Calculated properties

chd adsorbed on Ru(0001) precovered with 1.3 PhEt per nm², 1.59 nm² cell, PhEt: ethylbenzene, chd: 1,3-cyclohexadiene by rev-vdW-DF2 => shortest interfacial C–Ru bond, adsorbate C to surface Ru 2.16 Å, shortest interfacial H–Ru bond, adsorbate H to surface Ru 1.93 Å, maximum C-C bond length within the adsorbate 1.53 Å, adsorbate C–H bond length 1.15 Å